Calculated properties

Compound  Symmetry  System  Functional  Remark  Result
Cd4 S1 Se2 Te1  #121  europium substituting for cadmium  r²SCAN+rVV10 with HSE06 band edges  -  transition level above valence band (+1/0) 0.26 eV; transition level below conduction band (+1/0) 1.29 eV
Cs3 I1 O5  #63  missing oxygen atom, on the 8g position, fractional coordinates 0.19, 0.75, 0.25  hybrid DFT (HSE06)  further charges may be stable  transition level above valence band (+2/+1) 0.54 eV; transition level below conduction band (+2/+1) 3.44 eV; transition level above valence band (+1/0) 1.54 eV; transition level below conduction band (+1/0) 2.44 eV
Mg1 O2 Zn1  #26  interstitial hydrogen atom  r²SCAN with HSE06 band edges  -  transition level above valence band (+1/-1) 3.63 eV; transition level below conduction band (+1/-1) 0.23 eV
Al4 Ba1 O7  #31  chlorine substituting for oxygen, 4b position, fractional coordinates 0.13, 0.73, 0.83  DD-RSH-CAM  -  transition level above valence band (+1/-1) 7.21 eV; transition level below conduction band (+1/-1) 1.17 eV
La4Al2O9  P21/c  interstitial La  hybrid DFT (HSE06)  -  transition level above valence band (0/-1) 5.48 eV; transition level below conduction band (0/-1) 0.23 eV
pyrite-type MgTe2  Pa-3  N on Te's site  hybrid DFT (HSE06)  -  transition level above valence band (0/-1) 0.05 eV; transition level below conduction band (0/-1) 1.77 eV
Ba1 Mg3 N4 Ti1  #8  missing magnesium atom, site 2a: 0.37 0 0.19  hybrid DFT (HSE06)  further charges may be stable  transition level above valence band (+4/-1) 0.96 eV; transition level below conduction band (+4/-1) 2.37 eV; transition level above valence band (-1/-2) 1.27 eV; transition level below conduction band (-1/-2) 2.06 eV
scheelite-type KIO4  -  missing oxygen atom  r²SCAN with HSE06 band edges  further charges may be stable  transition level above valence band (+1/0) 1.24 eV; transition level below conduction band (+1/0) 3.20 eV
CaAl2Te4  P4/nbm  Tm on Ca's site  hybrid DFT (HSE06)  further charges may be stable; 4f levels left out  transition level above valence band (+1/0) 1.95 eV; transition level below conduction band (+1/0) 0.03 eV
rutile SnO2  -  interstitial copper atom  DD-RSH-CAM  -  transition level above valence band (+3/+2) 0.30 eV; transition level below conduction band (+3/+2) 3.84 eV
Ca2 O4 Zr1  #55  interstitial hydrogen atom  hybrid DFT (HSE06)  -  transition level above valence band (+1/-1) 3.64 eV; transition level below conduction band (+1/-1) 1.83 eV
molybdenite (MoS2)  #194  fluorine–vacancy complex (F_S–v_Mo)  DFT (r2SCAN)  -  transition level above valence band (0/-1) 0.06 eV; transition level above valence band (-1/-2) 0.65 eV
O10 Si3 Sr1 Y2  #2  magnesium substituting for yttrium, crystallographic site 2i, (x, y, z) = (0.34, 0.24, 0.69)  r²SCAN with HSE06 band edges  further charges may be stable  transition level above valence band (0/-1) 1.87 eV; transition level below conduction band (0/-1) 4.94 eV
4H-SiC  -  sulfur–carbon complex (S_C–C_i)  hybrid DFT (HSE06)  S_C–C_i(0) has rearranged away from the named sites  transition level above valence band (+1/0) 1.02 eV; transition level below conduction band (+1/0) 2.12 eV
B  #58  interstitial copper atom  r²SCAN with HSE06 band edges  -  transition level above valence band (+1/0) 2.17 eV; transition level below conduction band (+1/0) 0.04 eV
MgO  Fm-3m  vacancy of Mg next to interstitial H  PBE0  -  transition level above valence band (+1/0) 0.60 eV; transition level above valence band (0/-1) 1.09 eV; transition level above valence band (-1/-3) 6.90 eV